{"compound": "bare CoSi2(111), ending in a Si-Co-Si trilayer", "system": "Nb atom (in Cl3Nb; bonded to 3 Cl, and to 4 Si and 3 Co of the surface) of reacted NbCl5 (split into Cl3Nb (on Co and Si) and 2 × Cl (on Si)), coverage 0.91 per nm²", "method": "r2SCAN on r2SCAN+rVV10 geometries", "remark": "other products may be lower", "initial-state Bader charge of Nb (no core hole) [e]": 1.51, "Q_Bader of Nb (final state, incl. core-hole charge) [e]": 0.99, "gain in QTAIM electron population of the adsorbate due to the core hole (exaggerates the charge transfer)": 1.44}
{"compound": "TiAlN2", "space_group": "I41/amd", "system": "Nb migration by the interstitial mechanism, an ordered alloy", "method": "DFT-r2SCAN", "Bader charge on Nb at the saddle point [e]": 0.90, "magnetic moment of Nb at the transition state [μ_B]": 0, "V_rel (saddle point) [Å^3]": 29.2, "shortest Nb-N interatomic distance at the saddle point [angstrom]": 1.96, "shortest Nb-Al interatomic distance at the saddle point [angstrom]": 2.25}
{"compound": "single interstitial Nb atom in a-Ni₅₀Ta₅₀", "system": "relaxed from the largest voids, mean over sites", "method": "DFT-r2SCAN", "remark": "a learned potential made the glass", "Bader charge of Nb at the saddle point of the lowest-barrier hop [e]": 0.59, "volume of the Bader basin of Nb at the easiest hop's saddle [Å^3]": 15.5, "on-site magnetic moment of niobium at the saddle point of the lowest-activation-energy hop [μ_B]": 0, "nearest-neighbor distance of Nb at the saddle point of the lowest-barrier hop [angstrom]": 2.49}
{"compound": "rhodium metal", "space_group": "Fm3̄m, cubic", "system": "brittle cleavage along a (111) sheet of Nb solutes occupying Rh lattice sites, 4.0 Nb per nm² or 1 per 4 primitive cells of the plane, neutral cell, cut between atomic planes 2.19 Å apart, with Nb in the crystal before cleaving", "method": "DFT-r2SCAN", "remark": "r2SCAN probably overstates the clean faces' magnetism", "Bader charge on Nb [e]": 1.48, "minimum Nb-Rh distance [angstrom]": 2.687, "sheet-normal dilatation [angstrom]": 0.10}
{"compound": "amorphous SiO2 between Ru(0001) electrodes with 1.1 more O per nm²", "system": "added Nb atom (bonded to 4 O at 1.80 to 1.98 Å; 2.5 Å into the amorphous SiO2 from the electrode's outer plane) at Nb on Si's site (2.5 Å into the amorphous SiO2 from the electrode's outer plane) in a stack", "method": "DFT-r2SCAN", "remark": "one small model of the interface", "ground-state atoms-in-molecules (AIM) charge on Nb [e]": 2.57, "core-hole-induced increase in on-site electron occupation for bands within about 1 eV of EF": 0.47}
{"compound": "Mo₃Al", "space_group": "Pm3̄n, cubic", "system": "vacancy-assisted niobium migration, on Mo's site, paired with a vacancy of Mo", "method": "DFT-r2SCAN", "Bader charge on Nb at the saddle point [e]": 0.48, "magnetic moment of Nb at the transition state [μ_B]": 0, "V_rel (saddle point) [Å^3]": 2.4, "shortest Nb-Mo interatomic distance at the saddle point [angstrom]": 2.50, "shortest Nb-Al interatomic distance at the saddle point [angstrom]": 2.75}